{"formula": "Co2Rb3H9", "sg": "P6_3/mmc", "xc": "r²SCAN", "Rb 4p PDOS per atom integrated over occupied states": 6.0, "normalized first moment of the occupied Rb 4p projected density of states about the VBM [eV]": -10.78, "Co 3d PDOS per atom integrated over occupied states": 7.9, "normalized first moment of the occupied Co 3d projected density of states about the VBM [eV]": -1.07, "H 1s PDOS per atom integrated over occupied states": 1.3, "normalized first moment of the occupied H 1s projected density of states about the VBM [eV]": -2.99}